Calculated properties

In dangling bond (backed by two As and two O) with added Cl near the interface of Al2O3 on In-terminated InAs(001), distance into InAs from interface 1: 1.0 Å (upper cation-terminated (001) face of InAs, Al2O3 overlayer)
functional: HSE06
remark: one site in one model; shallow levels aren't counted; a lower structure may be missing; the passivant also bonds to other atoms; includes a wider rearrangement of the stack
charge state stable throughout the band gap of InAs: 0.00 e

interstitial H near the interface of HfO2 on In-terminated InAs(001), 1.3 Å into the InAs from interface 1, the upper cation-terminated (001) face of InAs against HfO2, bonded to 1 O at charge +1, bonded to 1 O at charge -1
functional: r2SCAN
remark: one site in one model; shallow levels aren't counted; its depth differs with its charge
charge state stable throughout the band gap of InAs: 1 e